{"compound": "AuCu2GaS4", "space_group": "#5", "method": "PBEsol", "mean atomic volume [Å³ per atom]": 18.7}
{"compound": "Zr5Se8", "space_group": "#166", "method": "MACE-MPA-0 (machine-learned potential)", "mean atomic volume [Å³ per atom]": 24.1}